{"compound": "adsorbate-free buckled-dimer Si(100)-p(2×2) surface", "system": "one impact of a neutral 50 eV Ar atom, incident at 75° from the normal, on a line that passes 0.90 Å from Si at the top and 1.96 Å from Si 0.7 Å below the top, slab at 0 K, depths below the host's highest atom, negative above it", "method": "r2SCAN molecular dynamics", "remark": "one trajectory, not a mean", "nearest-neighbor distance of the projectile at t = 26 fs [Å]": 3.01, "nearest-neighbor distance of the projectile at t = 30.2 fs [Å]": 3.17, "nearest-neighbor distance of the projectile at t = 51.2 fs [Å]": 2.51, "nearest-neighbor distance of the projectile at t = 61.8 fs [Å]": 1.58, "nearest-neighbor distance of the projectile at t = 69.6 fs [Å]": 2.18, "nearest-neighbor distance of the projectile at t = 88.8 fs [Å]": 2.60}